- LaPt (No. 63), face: (0 1 0): r2SCAN, with faces that a learned potential relaxed and DFT didn't formation energy of a 5 nm nanoparticle from MLIP-relaxed slabs (no DFT relaxation) -1.027 eV atom⁻¹
- BaLaSb (No. 139): r2SCAN+rVV10 formation energy -1.1 eV atom⁻¹
- Ru3Si (Pnma), (011) surface, slab: large: RPBE (remark: relaxed again to a b axis 9% longer than its try's) RPBE-calculated hydrogen adsorption energy ΔE_H* -0.56 eV
- ordered Mg0.75Zn0.25O (No. 194): HSE06 computed E_g (direct) 4.57 eV, density ρ 3.79 g/cc, signed distance to the hull of all other phases (positive above) 52 meV/atom
- HfCo2Si2 (No. 139), elements: metals: r2SCAN lowest energy change on exchanging the positions of two dissimilar atoms 2.74 eV
- half-Heusler LiCdP, (110) surface: r2SCAN+rVV10 surface formation energy 0.8 J/m^2
- AgBiO3 (No. 204): r2SCAN formation energy -0.7 eV atom⁻¹
- Sn (No. 139): r2SCAN+rVV10 density ρ 6.50 g/cc, signed distance to the hull of all other phases (positive above) 120 meV/atom, E_coh per atom 3.35 eV atom⁻¹, total DOS at the Fermi energy 0.48 per eV per atom; vs measured: Sn (phase not stated): cohesive energy = 301 kJ/mol (atomization enthalpy at 0 K); Sn (white (β), I41/amd): density = 7.28 g/cm³ (298 K)
- Ag2Nb3O7F3 (P21): r2SCAN formation energy -2.5 eV atom⁻¹
- HgSn(BO3)2 (No. 148), (0001) surface: band alignment in G0W0 (on r2SCAN's bands) (remark: about 1.1 eV more on a face of like energy) G0W0 ionization potential 7.90 eV, E_vac − E_CBM (G0W0, most stable face) 3.67 eV
- V2O5 (No. 58): r2SCAN modulus of rigidity (G) 31 GPa, modulus of elasticity in tension 77 GPa
- Pt17Ge9 (No. 38), (102) surface: r2SCAN surface formation energy 1.3 J/m^2
- Fe2NiSi3 (No. 19): r2SCAN modulus of rigidity (G) 128 GPa, modulus of elasticity in tension 313 GPa
- NaCu3Ga2Nb2O12 (No. 201): r2SCAN cell volume per atom 10 A^3/atom
- Y2Pt4GaPb (No. 164), (10-12) surface: PBEsol vacuum work function 3.9 eV
- Li2Co2Ga3 (I4/mmm): PBEsol cell volume per atom 13 A^3/atom
- Ca5As3 (No. 193), (11-21) surface: r2SCAN+rVV10 surface formation energy 0.9 J/m^2
- ScIn7O12 (No. 148), gap: HSE06, wavelength: 589, thickness: 500: r2SCAN with independent particles and HSE06's gap difference in optical absorption threshold between polarizations 0.03 eV, α(589 nm) 0.00 per μm, maximum theoretical power conversion efficiency (PCE) of a solar absorber layer 500 nm thick 1.8 %, independent-particle electronic dielectric constant 4.04, reciprocal dispersive power 22.9
- Co15IrPt56 (No. 162): r2SCAN magnetic moment per atom 0.7 Bohr magnetons per atom
- γ-MoNi3, (001) surface: RPBE (remark: on (001), next to Mo and Ni) E_a(N2(g) dissociative adsorption, RPBE) 1.09 eV, RPBE energy barrier for N2 dissociation from the molecularly adsorbed state 1.34 eV, RPBE energy of the N2 dissociation transition state relative to the gas-phase molecule and clean surface 1.09 eV, RPBE dissociative adsorption energy of N2 (adjacent fragments) -0.07 eV
- Ag2HfI2Cl4 (No. 13): r2SCAN+rVV10 modulus of rigidity (G) 7 GPa, modulus of elasticity in tension 17 GPa
- Ti4GaC3Te (No. 160): r2SCAN modulus of rigidity (G) 94 GPa, modulus of elasticity in tension 234 GPa
- Tl4Au6Se5 (No. 157): r2SCAN+rVV10 density ρ 9.68 g/cc, signed distance to the hull of all other phases (positive above) 67 meV/atom, E_coh per atom 3.22 eV atom⁻¹
- AlV4SiO8 (F-43m): r2SCAN cell volume per atom 10 A^3/atom